DFT results

BaMnSnF₆ [No. 143] / r²SCAN+U / isochoric specific heat at 298 K 0.481 J/(g K)
C3H12NNaO8P2 [P-1], electrons / HSE06+SOC / Seebeck coefficient at 600 K (doping 1e+18 per cm³) -617 μV/K / Seebeck coefficient at 600 K (doping 1e+19 per cm³) -419 μV/K / Seebeck coefficient at 600 K (doping 1e+20 per cm³) -224 μV/K / Seebeck coefficient at 600 K (doping 1e+21 per cm³) -50 μV/K
brannerite-type CdV2O6 [C2/m], at 300 K / r²SCAN / frequency below which heat is carried (50%) 91 cm-1 / frequency below which heat is carried (90%) 484 cm-1
AsTeSe [C2/m] / r²SCAN+rVV10 / nearest neighbours (As–Se) 2.37 Å / nearest neighbours (Te–Te) 2.76 Å
Ca₂ZrO₄ [No. 55], conduction-band electrons / r²SCAN+SOC / highest power factor over relaxation time (300 K) 5.8 ×10¹⁰ W/(m K² s) / highest power factor over relaxation time (600 K) 18 ×10¹⁰ W/(m K² s) / highest power factor over relaxation time (900 K) 29 ×10¹⁰ W/(m K² s)
BaCaMgSbP [Cmc21], at 300 K / r²SCAN+rVV10 / frequency below which heat is carried in 100 nm grains (50%) 53 cm-1 / frequency below which heat is carried in 100 nm grains (90%) 177 cm-1
Zn2GeO4 [P4122] / r²SCAN / electron Frohlich coupling 1.17 / electron polaron binding 87 meV / electron polaron mass 0.33 m_e / hole Frohlich coupling 3.71 / hole polaron binding 285 meV / hole polaron mass 8.1 m_e
Na₂PdP₂O₇ [No. 15], p-type conduction / r²SCAN+SOC (remark: The holes are so heavy that they may hop rather than move in bands, which the calculation assumes) / Seebeck coefficient at 600 K (doping 1e+18 per cm³) 801 μV/K / Seebeck coefficient at 600 K (doping 1e+19 per cm³) 602 μV/K / Seebeck coefficient at 600 K (doping 1e+20 per cm³) 404 μV/K / Seebeck coefficient at 600 K (doping 1e+21 per cm³) 201 μV/K